r2SCAN+rVV10 shifted to the HSE06 gap gives Tl2BaPuCl8 in P2/m a refractive index at 589 nm (nearly perpendicular to the ab plane) of 1.92, a refractive index at 589 nm (along b) of 2.04 and a refractive index at 589 nm (at 9° from a) of 2.05.
r2SCAN+rVV10 shifted to the HSE06 gap gives C16H12O in P-1 a refractive index at 589 nm (at 57° from b) of 1.67, a refractive index at 589 nm (at 41° from c) of 1.86 and a refractive index at 589 nm (at 24° from a) of 2.14.
r2SCAN shifted to the HSE06 gap + SOC predicts that Rb3Th2NpN6 in C2/m has a refractive index at 589 nm (perpendicular to the ab plane) of 2.30, a refractive index at 589 nm (along a) of 2.88 and a refractive index at 589 nm (along b) of 2.88.
r2SCAN shifted to the HSE06 gap predicts that NaAlUO5 in C2/c has a refractive index at 589 nm (along b) of 1.91, a refractive index at 589 nm (at 9° from a) of 1.92 and a refractive index at 589 nm (nearly perpendicular to the ab plane) of 1.97.
r2SCAN shifted to the HSE06 gap predicts that RbAgMoO4 in P21/m has a refractive index at 589 nm (nearly perpendicular to the ab plane) of 1.84, a refractive index at 589 nm (along b) of 1.90 and a refractive index at 589 nm (at 6° from a) of 1.96.
r2SCAN+rVV10 shifted to the HSE06 gap gives LiCeBrCl4 in C2/m a refractive index at 589 nm (at 17° from c) of 1.64, a refractive index at 589 nm (at 25° from a) of 2.24 and a refractive index at 589 nm (along b) of 2.18.
r2SCAN+rVV10 shifted to the HSE06 gap predicts that CaLaAsTe in R3m has a refractive index at 589 nm (across c) of 3.79 and a refractive index at 589 nm (along c) of 3.80.
r2SCAN shifted to the HSE06 gap predicts that Cd2SiAs4 in Pnma has a refractive index at 589 nm (along a) of 3.94, a refractive index at 589 nm (along b) of 3.78 and a refractive index at 589 nm (along c) of 4.41.
When BeAlSiO4(OH) (P21/c) is measured, the refractive index is 1.655 (euclase, single crystal, at 589 nm, single value). r2SCAN shifted to the HSE06 gap predicts that euclase (BeAlSiO4(OH)) has a refractive index at 589 nm (at 35° from a) of 1.62, a refractive index at 589 nm (along b) of 1.63 and a refractive index at 589 nm (at 46° from c) of 1.64.
Experimentally, (NH4)2CuCl4·2H2O (P42/mnm) has a refractive index of 1.671 (at 589 nm, in the basal plane) and a refractive index of 1.641 (at 589 nm, along c). r2SCAN+rVV10 shifted to the HSE06 gap predicts that (NH4)2CuCl4·2H2O in P42/mnm has a refractive index at 589 nm (across c) of 1.71 and a refractive index at 589 nm (along c) of 1.70.
r2SCAN+rVV10 shifted to the HSE06 gap gives Pb2UCl8 in C2/m a refractive index at 589 nm (along b) of 1.87, a refractive index at 589 nm (at 35° from c) of 1.91 and a refractive index at 589 nm (at 16° from a) of 1.96.
r2SCAN shifted to the HSE06 gap predicts that TlGaP2S7 in C2 has a refractive index at 589 nm (nearly perpendicular to the ab plane) of 2.42, a refractive index at 589 nm (along b) of 2.52 and a refractive index at 589 nm (at 4° from a) of 2.60.